Calculated properties

Task: estimate the DFT-HSE06 result for MgBe6N4 (P-3m1).
Answer: calculated band-gap energy 0.22 eV